Task: estimate the r²SCAN result for a freestanding 0.76-nm-thick (110)-oriented thin film of cubic copper (space group Fm-3m) (6 atomic layers, with 5.5 Cl atoms/nm² adsorbed in an ordered layer on the top face, 300 K, current along [001]) (remark: not checked against measurements).
Answer: width-normalized ballistic conductance 8.23 G₀/nm, ballistic conductance per unit area 0.841 ×10¹⁵ S/m², ballistic conductance per unit area relative to bulk 0.760, CRTA conductivity divided by the bulk value at identical τ 0.575 and ballistic conductance normalised by that of the bare film for the same transport direction 0.800

Q: What does RPBE on rescaled r2SCAN geometries give for a free-standing 1.42 nm thick (110) film of NiAl (space group Pm-3m) (7 atomic layers, 300 K, current along [1-10]) (remark: not checked against measurements)?
A: The width-normalized ballistic conductance is 17.8 G₀/nm, the ballistic conductance per unit area is 0.958 ×10¹⁵ S/m², the ballistic conductance per unit area relative to bulk is 0.961 and the CRTA conductivity divided by the bulk value at identical τ is 0.825.

Q: What does PBEsol + non-self-consistent spin-orbit coupling on rescaled r2SCAN geometries give for a freestanding 1.78-nm-thick (111)-oriented thin film of cubic iridium (space group Fm-3m) (8 atomic layers, with 7.8 F atoms/nm² adsorbed in an ordered layer on the top face, 300 K, current along [1-21]) (remark: not checked against measurements)?
A: The ballistic conductance per unit width at E − EF = -0.2 eV is 33.7 G₀/nm, the ballistic conductance per unit width at E − EF = -0.1 eV is 33.3 G₀/nm, the ballistic conductance per unit width at E − EF = +0.1 eV is 32.0 G₀/nm and the ballistic conductance per unit width at E − EF = +0.2 eV is 30.8 G₀/nm.

Q: What does PBEsol + non-self-consistent spin-orbit coupling on rescaled r2SCAN geometries give for a free-standing 0.44 nm thick (111) film of Rh (space group Fm-3m) (2 atomic layers, 300 K, current along [1-21]) (remark: not checked against measurements; the relaxation wasn't fully converged)?
A: The width-normalized ballistic conductance is 11.4 G₀/nm, the ballistic conductance per unit area is 2.02 ×10¹⁵ S/m², the ballistic conductance per unit area relative to bulk is 0.889 and the CRTA conductivity divided by the bulk value at identical τ is 0.671.

Q: What does PBEsol on rescaled r2SCAN geometries give for a free-standing 0.91 nm thick (111) film of Mo (space group Im-3m) (10 atomic layers, 300 K, current along [10-1]) (remark: not checked against measurements)?
A: The ballistic conductance per unit width at E − EF = -0.2 eV is 8.55 G₀/nm, the ballistic conductance per unit width at E − EF = -0.1 eV is 7.61 G₀/nm, the ballistic conductance per unit width at E − EF = +0.1 eV is 7.15 G₀/nm and the ballistic conductance per unit width at E − EF = +0.2 eV is 6.16 G₀/nm.

Q: What does RPBE on rescaled r2SCAN geometries give for a freestanding 4.91-nm-thick (111)-oriented thin film of cubic cobalt disilicide (space group Fm-3m) (48 atomic layers, both faces Si-terminated and cut 0.77 Å above the next Co layer, 300 K, current along [10-1]) (remark: not checked against measurements)?
A: The width-normalized ballistic conductance is 46.3 G₀/nm, the ballistic conductance per unit area is 0.722 ×10¹⁵ S/m², the ballistic conductance per unit area relative to bulk is 0.922 and the CRTA conductivity divided by the bulk value at identical τ is 0.762.

Task: estimate the r²SCAN result for a freestanding 0.48-nm-thick (0001)-oriented thin film of hexagonal molybdenum phosphide (space group P-6m2) (3 atomic layers, both faces Mo-terminated, 300 K, current along [11-20]) (remark: not checked against measurements).
Answer: width-normalized ballistic conductance 7.44 G₀/nm, ballistic conductance per unit area 1.21 ×10¹⁵ S/m², ballistic conductance per unit area relative to bulk 2.01 and CRTA conductivity divided by the bulk value at identical τ 1.55